{"compound": "α-cristobalite SiO2(101) with 4.9 single silanols per nm²", "system": "band of the O-H stretch of hydrogen-bonded OH bonded to Si (the higher in wavenumber of 2 such; one mode per cell) at the reacting site after the step O-H* + Hf(MeCp)2Me(OMe) → O-Hf(MeCp)2(OMe)* + CH4, 1.6 nm² cell", "method": "r2SCAN+rVV10", "remark": "not checked against measurements; the product may have lower forms", "IR intensity per cell with the field normal to the surface [km/mol]": 310}
{"compound": "clean, 2×1-reconstructed (001) face of silicon", "system": "band of the symmetric C-H stretch of CH3 bonded to Si (one mode per cell) at the reacting site after the step SiH3CH3(g) → SiH2CH3* + H* (at the two atoms of one dimer (bare Si and bare Ge)), 2.4 nm² cell", "method": "PBEsol", "remark": "not checked against measurements; the product may have lower forms; rough, from few k-points", "infrared band strength per cell, summed over the two in-plane axes [km/mol]": 2.3}